DFT results

1. tungsten sulfoselenide, freestanding sheet: Stillinger-Weber (force field) (remark: doubtful: the cell and its end members may not have kept one structure) ΔE_mix vs. isostructural 2D WSe2 and 2D WS2 11.48 meV atom⁻¹
2. W3SeS5, freestanding sheet: PET-OMat-S (machine-learned potential) (remark: doubtful: the cell and its end members may not have kept one structure) ΔE_mix vs. isostructural 2D WSe2 and 2D WS2 -0.968 meV atom⁻¹
3. W3Se4S2, sheet: Stillinger-Weber (force field) (remark: doubtful: the cell and its end members may not have kept one structure) ΔE_mix vs. isostructural 2D WSe2 and 2D WS2 8.209 meV atom⁻¹